DFT results

## the reaction Nb(CH3)3Cl2* → Nb(CH3)2Cl2* + CH3* on Si-terminated NbSi2(10-12)
harmonic transition-state theory on r²SCAN+rVV10//rev-vdW-DF2 results
remark: the same calculation in rev-vdW-DF2 missed its lab check on barriers
log10 of the forward rate constant in s⁻¹ (200 °C): 11.3
log10 of the forward rate constant in s⁻¹ (300 °C): 11.7
log10 of the forward rate constant in s⁻¹ (400 °C): 11.9
log10 of the reaction probability per collision from the gas (300 °C): 0.0

## CHCHCH_ads → CHCHC_ads + H_ads on silicon-terminated TiSi₂(111) with the C54 structure
harmonic transition-state theory on RPBE//rev-vdW-DF2 results
log10 of the forward rate constant in s⁻¹ (200 °C): -2.0
log10 of the forward rate constant in s⁻¹ (300 °C): 0.7
log10 of the forward rate constant in s⁻¹ (400 °C): 2.6
log10 of the backward rate constant in s⁻¹ (300 °C, per site at unit coverages): 4.4

## the reaction CH2CO* → CH2C* + O* on Co(0001)
harmonic transition-state theory on optB88-vdW//rev-vdW-DF2 results
remark: the same calculation in rev-vdW-DF2 missed its lab check on barriers
log10 of the forward rate constant in s⁻¹ (200 °C): 4.6
log10 of the forward rate constant in s⁻¹ (300 °C): 6.1
log10 of the forward rate constant in s⁻¹ (400 °C): 7.1
log10 of the backward rate constant in s⁻¹ (300 °C, per site at unit coverages): -0.5
log10 of the reaction probability per collision from the gas (300 °C): -0.3

## the reaction MoO(HCl)NCl2* → MoONCl2* + HCl* on Mo/N-terminated β-Mo2N(001)
harmonic transition-state theory on rev-vdW-DF2 results
remark: this method missed its lab check on barriers; the surface itself rearranges; only an estimate, as no saddle converged
log10 of the forward rate constant in s⁻¹ (200 °C): -17.0
log10 of the forward rate constant in s⁻¹ (300 °C): -11.6
log10 of the forward rate constant in s⁻¹ (400 °C): -7.9
log10 of the backward rate constant in s⁻¹ (300 °C, per site at unit coverages): -14.4

## reaction NH₃* + O* → NH₂* + OH* on Mo(110) precovered with 10.7 O per nm², 1.12 nm² cell
harmonic transition-state theory on RPBE//rev-vdW-DF2 results
remark: the layer has a lower arrangement that the search missed; the layer rearranges into a higher form than its reference, and a lower one may exist
log10 of the forward rate constant in s⁻¹ (200 °C, per site at unit coverages): -1.7
log10 of the forward rate constant in s⁻¹ (300 °C, per site at unit coverages): 0.8
log10 of the forward rate constant in s⁻¹ (400 °C, per site at unit coverages): 2.6
log10 of the backward rate constant in s⁻¹ (300 °C, per site at unit coverages): 5.7

## CH₂C(ads) → CH₂(ads) + C(ads) on Ru(101̄5)
harmonic transition-state theory on RPBE//rev-vdW-DF2 results
log10 of the forward rate constant in s⁻¹ (200 °C): 0.1
log10 of the forward rate constant in s⁻¹ (300 °C): 2.4
log10 of the forward rate constant in s⁻¹ (400 °C): 4.0
log10 of the backward rate constant in s⁻¹ (300 °C, per site at unit coverages): 3.7

## CH₃CCHCCH₃(a) → CH₃CCHCCH₂(a) + H(a) on CoSi(100)-Co/Si
harmonic transition-state theory on RPBE//rev-vdW-DF2 results
log10 of the forward rate constant in s⁻¹ (200 °C): 11.5
log10 of the forward rate constant in s⁻¹ (300 °C): 11.9
log10 of the forward rate constant in s⁻¹ (400 °C): 12.2
log10 of the backward rate constant in s⁻¹ (300 °C, per site at unit coverages): 9.9

## cyclo[C(CHCH₃)CHCHCHCH]* → cyclo[C(CHCH₂)CHCHCHCH]* + H* on Ni(111)
harmonic transition-state theory on RPBE//rev-vdW-DF2 results
log10 of the forward rate constant in s⁻¹ (200 °C): 6.2
log10 of the forward rate constant in s⁻¹ (300 °C): 7.4
log10 of the forward rate constant in s⁻¹ (400 °C): 8.2
log10 of the backward rate constant in s⁻¹ (300 °C, per site at unit coverages): 7.5
log10 of the reaction probability per collision from the gas (300 °C): -3.9